Calculated properties

DFT-LDA run on Ca3Mg2Al in P4/mmm finished: mean atomic volume = 27.0 Å3/atom
GGA-PBEsol run on La2Co4SbAs3 in Amm2 finished: net magnetization = 0.33 Bohr magnetons per atom
GGA-PBEsol run on monoclinic ordered SnS0.5Se0.5Te in C2 finished: mean atomic volume = 30.0 Å3/atom
GGA-PBEsol run on Hf2Pb in I4/mcm finished: mean atomic volume = 22.5 Å3/atom
DFT-LDA run on FeNiAs in P-62m (remark: not the ground state) finished: calculated electronic band gap = 0.00 eV
GGA-PBEsol run on tetragonal Co4Si in I4/m finished: N(E) within ~0.2 eV of EF = 1.304 states/eV per atom, spin polarisation in the vicinity of the Fermi level = -45.27 %, G_VRH = 83.12 GPa, Hill Young's modulus EH = 222.7 GPa, c11 = 323.1 GPa, c12 = 196.2 GPa
LAK run on hexagonal TiWInC in P63mc finished: mean atomic volume = 15.1 Å3/atom
r²SCAN run on monoclinic ordered AgAlS0.5Te0.5Se in C2, under biaxial strain of -1% in the (001) plane finished: calculated minimum direct band gap = 1.877 eV
r²SCAN run on orthorhombic LuAuOSe in Cmme finished: directionally averaged hole effective mass (harmonic mean) = 0.284 m0
DFT-LDA run on tetragonal RhCu5 in P4/mmm finished: mean atomic volume = 11.3 Å3/atom
r²SCAN run on monoclinic Na4H2O2BrCl in Pm, uniaxial ε_[010] = -3%, ε⊥ = 0 finished: E_strain = 3.431 meV per atom, uniaxial stress (tension positive) = -2.387 GPa
r2SCAN+SOC run on hexagonal Mg2LaZnP3 in P63/mmc finished: conduction-band effective mass = 0.46 m0
HSE run on tetragonal Li2AuCu3 in P4/mmm, lattice parameters set to Pd2AuCu3 values finished: frequency of the lowest Γ-point optical mode (negative values denote imaginary frequencies) = 74.81 1/cm
r²SCAN run on monoclinic Zn2SnTe2Se2 in P2, under 6 GPa pressure (remark: without LO-TO splitting) finished: maximum zone-center phonon frequency (no LO-TO splitting) = 236 1/cm
HSE run on trigonal Na2KAt3 in P-3m1 finished: calculated minimum direct band gap = 3.507 eV
PET-OMat-S (machine-learned potential) run on orthorhombic Y2IrSi in Amm2, uniaxial ε_[001] = +2%, ε⊥ = 0 (remark: without LO-TO splitting) finished: maximum zone-center phonon frequency (no LO-TO splitting) = 306 1/cm
N12 run on trigonal B3PAsSb in P3m1, under 8 GPa pressure finished: frequency of the lowest Γ-point optical mode (negative values denote imaginary frequencies) = 103.1 1/cm
r²SCAN run on FePtPdCu in F222 finished: calculated electronic band gap = 0.00 eV
rev-vdW-DF2 run on orthorhombic Mo in Fddd finished: N(E) within ~0.2 eV of EF = 0.753 states/eV per atom, average vF = 5.073 10⁵ m/s
GGA-PBEsol run on rhombohedral ScTaO2 in R3m finished: mean atomic volume = 11.0 Å3/atom
GGA-PBEsol run on Cd3ZnSeTe3 in Pmm2 finished: ΔHf = -0.43 eV/atom
HSE run on orthorhombic V3SnO8 in Immm (remark: doubtful) finished: calculated electronic band gap = 2.11 eV
r²SCAN run on tetragonal AuAlSe2 in P42/m finished: incompressibility = 13 GPa
MACE-MPA-0 (machine-learned potential) run on Cr3MoRu2 in R-3m finished: polycrystalline shear wave velocity = 3.341 km s⁻¹, elastic-constant Debye temperature TD = 473.5 K